Calculated properties

Crystal & Space group & Case & Functional & Remark & Result \\
\hline
Ni2GeO4 & Fd-3m & +3% uniaxial strain along [110] & r2SCAN meta-GGA & - & cell volume per atom 10.1 Å^3/atom \\
LaBaO$_2$Br & I4mm & on the lattice of LaPbO2Br & revTPSS & - & calculated minimum direct band gap 3.775 eV \\
TiMoIrSi3 & Amm2 & - & OFR2 & doubtful: it includes the strain energy of another functional's geometry & formation energy from the elements -0.33 eV atom⁻¹ \\
VMoN$_2$ (vanadium molybdenum nitride) & P$\bar{6}$m2 & - & GGA-PBEsol & - & density of states within about 0.2 eV of the Fermi energy 0.457 states/eV per atom; mean Fermi velocity ⟨v$_F$⟩ 4.361 10⁵ m/s; G$_H$ 243.3 GPa; Young's modulus (Voigt–Reuss–Hill average) 598.2 GPa; elastic stiffness coefficient c$_{11}$ 685.4 GPa; elastic stiffness coefficient c$_{12}$ 179.5 GPa \\